Computed values

r²SCAN predicts that an H atom (neighbours Ga at 1.59 Å (which has 3 O), In at 2.36 Å (4 O); nearest O at 2.55 and 2.58 Å) at an O vacancy holding one H (charge +1; as H on metal; the missing O was bonded to 2 In, 1 Ga and 1 Zn; nearest metals Ga at 1.8 Å, Zn at 2.2 Å, In at 2.6 Å, In at 2.8 Å and Ga at 3.3 Å) in non-crystalline InGaZnO4 formed by cooling at 270 kelvin per picosecond (remark: such values missed their lab check, which had only other elements; a learned potential made the glass) has a quadrupole coupling C_Q of ²H of 0.066 MHz and a field-gradient asymmetry η of 0.14.